r2SCAN+rVV10 gives InGd₃O₆ in #148 a net spin moment of 0.00 Bohr magnetons per atom. r2SCAN+rVV10 predicts that Li2MgBr4 in Cmmm has a mass density of 3.69 g/cm3, a ΔE vs. competing phases of -1 meV per atom and a cohesive energy (E_coh) of 3.30 eV per atom. r2SCAN gives lithium borocarbide (LiBC) in #194 a lattice thermal conductivity κ_a at 300 K from r2SCAN BTE calculations of 129.39 W/m·K, a b-axis lattice thermal conductivity at 300 K from the Boltzmann transport equation with r2SCAN of 129.39 W/m·K, a lattice thermal conductivity along [001] at 300 K obtained by solving the BTE with r2SCAN force constants of 27.11 W/m·K, a phonon mean free path at which the normalized cumulative κ_L reaches 0.5 (BTE with r2SCAN, T = 300 K) of 40.9 nm, a mean κ_lat at 300 K with no phonon–isotope scattering (r2SCAN phonon BTE) of 108.19 W/m·K and a fractional four-phonon contribution to the inverse lifetime of heat-carrying phonons at 300 K from Boltzmann transport theory at the r2SCAN level of 10.9 %. r2SCAN predicts that ordered Ga₀.₈₇₅Al₀.₁₂₅P (331) in #216 (remark: may be polar) has an E_surf of 1.20 J/m2. the Bethe-Salpeter equation for an X-ray absorption spectrum (on r2SCAN's bands) predicts that ordered BaHf₀.₁₂₅Ti₀.₈₇₅O₃ in #107 (remark: at one of O's 10 sites) has an O K-edge XANES first-peak cross section (BSE) of 1.66 Mb. Meep, on r2SCAN gives Pr4Co2Sn5 in C2/m (gap: HSE06, wavelength: 365, period: 100, width: 30, height: 150) an extinction ratio of the wire-grid polariser at a wavelength of 365 nm of 30.2 dB and a wire-grid transmission for the passed polarisation at 365 nm of 65 %. HSE06 with spin-orbit coupling gives TlTeS in #4 a CBM spin splitting (HSE06) of 12 meV, a HSE06 k-linear spin-splitting coefficient at the CBM of 0.32 eV Å, a HSE06 Rashba fraction of the CBM spin texture of 0.00 %, a single-axis share of the spin texture at the conduction band minimum in HSE06 of 100 %, an overall single-axis fraction of the CBM spin texture (HSE06) of 100 % and a valley splitting Δ_v of the valence band edge at the HSE06 level of 0.000 meV. r2SCAN predicts that calcium metaniobate (CaNb₂O₆) in #14 has a r2SCAN Boltzmann-transport lattice thermal conductivity κ_l along the best-conducting direction at 300 K of 6.09 W/m·K. r2SCAN+rVV10 predicts that SnAg₂F₈ in #12 has a ΔH_f of -1.93 eV per atom. r2SCAN gives MoWNb in #42 a hyperbolic bandwidth of 0.00 eV, a C* of 2, a L* of 80.6, an a* of 2, a color coordinate b* of 0.0 and a minimum plasma frequency over polarization directions of 7.18 eV. r2SCAN+rVV10 predicts that Ca3SnTe4 in R-3m has a mass density of 4.84 g/cm3, a ΔE vs. competing phases of 26 meV per atom and a cohesive energy (E_coh) of 4.01 eV per atom. r2SCAN predicts that LaCa₃ in #129 has a mean atomic volume of 41.8 Å3/atom. r2SCAN gives ordered TiGe₀.₇₅Si₀.₂₅ in #11 an elastic shear modulus of 85 GPa and a Young's modulus (Y) of 211 GPa. Experimentally, Al2O3 (phase not stated) has an electronic permittivity of 3.1 (square of refractive index). r2SCAN predicts that theta-Al2O3 in C2/m has an electronic part of the relative permittivity (ε_el) of 2.97, a wavenumber of the lowest optical phonon at the Γ point of 198 cm-1, a top of the phonon spectrum at Γ with the LO–TO correction applied of 961 cm-1 and an average frequency ω_avg of the polar lattice vibrations of 427 cm-1. r2SCAN predicts that SrGeSe₂ in #14 has a mass density of 4.59 g/cm3, a ΔE vs. competing phases of 84 meV per atom and a cohesive energy (E_coh) of 3.92 eV per atom. r2SCAN gives CdCu₂GeTe₂Se₂ in #5 a ΔH_f of -0.31 eV per atom.